{"formula": "MgSiTe3", "sg": "R-3", "xc": "r2SCAN+rVV10", "magnetic moment per atom [μB/atom]": 0.00}
{"formula": "Al8OsW11O48", "sg": "P1", "xc": "r2SCAN", "volume [Å^3/atom]": 15.2}
{"formula": "Na2SrTeI2", "sg": "I4/mmm", "xc": "HSE06", "calculated minimum direct band gap [eV]": 3.21}
{"formula": "Al2WO6", "sg": "P321", "xc": "r2SCAN+U", "magnetic moment per atom [μB/atom]": 0.00}